First-principles data

SrAlSiN3 [P21] was studied in r²SCAN+U ΔSCF, where its Stokes shift of Ce³⁺ equals 0.36 eV.